Calculations on monoclinic SnGeTeSe [Cm] with B3LYP (remark: doubtful: it includes the strain energy of another functional's geometry) yield a ΔE<sub>mix</sub> vs. Cm SnGeTe<sub>2</sub> and Cm SnGeSe<sub>2</sub> of 12.77 meV per atom.
With r2SCAN meta-GGA, we obtain for monoclinic Sn<sub>2</sub>Ge<sub>2</sub>TeSe<sub>3</sub> [Cm] (remark: doubtful: the cell and its end members may not have kept one structure) a ΔE<sub>mix</sub> vs. Cm SnGeTe<sub>2</sub> and Cm SnGeSe<sub>2</sub> of 3.406 meV per atom.